DFT results

Q: What does LDA give for Sc2YAl2N5 in R-3m?
A: The calculated E_gap is 0.24 eV.

Task: estimate the PBE result for NiAs-type titanium(II) telluride.
Answer: D(E) averaged from about 0.2 eV below to about 0.2 eV above EF 0.723 states/eV per atom

Task: estimate the PBEsol result for PbZrBa2O6 in Fm-3m, cubic.
Answer: D_calc 7.375 g cm⁻³, mean NN distance 2.262 Å, unit-cell edge length a 8.446 Å and avg. NN distance at the Pb site (6 neighbors) 2.153 Å

Task: estimate the PET-MAD-S 1.6 (machine-learned potential) result for Nb2TaZr2N5 in R3m, rhombohedral.
Answer: elastic constant C44 157.0 GPa

Task: estimate the PET-OMAD-S (machine-learned potential) result for YSnSbS4 in I-4m2, tetragonal (remark: without LO-TO splitting).
Answer: highest optical phonon frequency at Γ 257 cm-1

Task: estimate the PBE result for CuZr in Cm (+3% biaxial strain in the (010) plane).
Answer: longest center-to-vertex distance in the Cu coordination polyhedron 3.368 Å and strain perpendicular to the (010) plane -3.143 %

Q: What does LDA give for AlInScN3 in P3m1, trigonal ((10-10) in-plane biaxial strain of -2.25%, no out-of-plane cell relaxation)?
A: The mean NN distance is 2.114 Å, the shortest In–neighbor distance in the first coordination shell is 2.218 Å and the longest center-to-vertex distance in the In coordination polyhedron is 2.263 Å.

Task: estimate the GFN1-xTB (tight binding) result for InMo6S8 in R-3, rhombohedral (under biaxial strain of -2.25% in the (0001) plane).
Answer: D(E) averaged from about 0.4 eV below to about 0.4 eV above EF 0.671 states/eV per atom, strain energy Es 9.069 meV atom⁻¹ and direction-averaged in-plane stress σip (positive for tension) -4.068 GPa